Calculated properties

Cr₉O₁₄ [R32, No. 155] was studied in r2SCAN+U, where its shear modulus equals 77 GPa and its Young's modulus equals 203 GPa.
Ti₃Ir₂ZnC [Fd-3m, No. 227] was studied in DFT-PBEsol, where its shear modulus equals 95 GPa and its Young's modulus equals 251 GPa.
Within DFT-r2SCAN, Co₅Ga₈ [P4/mmm, No. 123] is found to have a shear modulus of 76 GPa and a Young's modulus of 190 GPa.
Within DFT-r2SCAN, ZnInSbTe [Pca21] is found to have a shear modulus of 23 GPa and a Young's modulus of 58 GPa.
Te₂Se₄ [P-1, No. 2] was studied in r2SCAN+rVV10, where its shear modulus equals 11 GPa and its Young's modulus equals 26 GPa.
Within DFT-r2SCAN, K2Ag2Au [Immm] is found to have a shear modulus of 13 GPa and a Young's modulus of 33 GPa.
Tl₄TiO₄ [Pnma, No. 62] was studied in r2SCAN+rVV10, where its shear modulus equals 9.4 GPa and its Young's modulus equals 21.4 GPa.
Within DFT-r2SCAN, Nd₄Zn₁₂PbSnGe₄ [Pmm2, No. 25] is found to have a shear modulus of 37 GPa and a Young's modulus of 94 GPa.
Within r2SCAN+rVV10, HgNbHS₂ [P-6m2, No. 187] is found to have a shear modulus of 24 GPa and a Young's modulus of 61 GPa.
MgHgTe2 [I-42d] was studied in r2SCAN+rVV10, where its shear modulus equals 13 GPa and its Young's modulus equals 35 GPa.
Rb₈In₂₇Sb₁₉ [R3m, No. 160] was studied in r2SCAN+rVV10, where its shear modulus equals 19 GPa and its Young's modulus equals 49 GPa.
Within DFT-r2SCAN, In7GaSe8 [P63mc] is found to have a shear modulus of 12 GPa and a Young's modulus of 29 GPa.
Within DFT-r2SCAN, PtBe₄Al [F-43m, No. 216] is found to have a shear modulus of 141 GPa and a Young's modulus of 330 GPa.
Within r2SCAN+rVV10, LiMg₆Ga₂AlTe₉ [C222, No. 21] is found to have a shear modulus of 11 GPa and a Young's modulus of 30 GPa.
Within DFT-r2SCAN, PtB [P63/mmc] is found to have a shear modulus of 50 GPa and a Young's modulus of 140 GPa.
Within r2SCAN+U+rVV10, BeMoOF₄ [P4/n, No. 85] is found to have a shear modulus of 48.9 GPa and a Young's modulus of 117 GPa.